Crystal & Symmetry & System & Method & Remark & Surface energy [J/m^2] \\
\hline
UBiTe & P4/nmm & (100)-oriented surface, film thickness 6.5 Å & PBEsol & - & 0.9 \\
HfTi$_3$C$_2$N$_2$ & P4mm & (110)-oriented surface, film thickness 4.4 Å & HSE06 & doubtful: it includes the strain energy of another functional's geometry & 1.6 \\
In$_2$AlN$_2$P & Imm2 & (010)-oriented surface, film thickness 5.0 Å & LDA & doubtful: it includes the strain energy of another functional's geometry & 0.5 \\
SrMn$_2$F$_6$ & P$\bar{3}$1m & (10$\bar{1}$1)-oriented surface, film thickness 3.5 Å & HSE06 & - & 0.4 \\
V$_2$AuS$_4$ & Imm2 & (100)-oriented surface, film thickness 7.8 Å & WC & doubtful: it includes the strain energy of another functional's geometry & 1.2 \\
TlSe-type InGaSe$_2$ & - & (100)-oriented surface, film thickness 4.1 Å & TM & doubtful: it includes the strain energy of another functional's geometry & 0.4 \\
Pd$_2$AsTe & P$\bar{6}$m2 & (11$\bar{2}$0)-oriented surface, film thickness 7.9 Å & HSEsol & doubtful: it includes the strain energy of another functional's geometry & 0.6 \\
Ag$_2$Al & C2/c & (001)-oriented surface, film thickness 9.2 Å & PBEsol & - & 1.0 \\
Y2Hf2N3 & C2/m & (010) surface, 8.4 Å film & r2SCAN & - & 1.9 \\
Ba$_2$P & Fd$\bar{3}$m & (001)-oriented surface, film thickness 13.1 Å & PBEsol & - & 0.3 \\
BaAu$_5$ & P6/mmm & (10$\bar{1}$0)-oriented surface, film thickness 16.0 Å & r2SCAN+rVV10 & doubtful: it includes the strain energy of another functional's geometry & 1.2 \\
CdHgSeTe & Pmc2$_1$ & (110)-oriented surface, film thickness 7.7 Å & HSE06 & - & 0.2 \\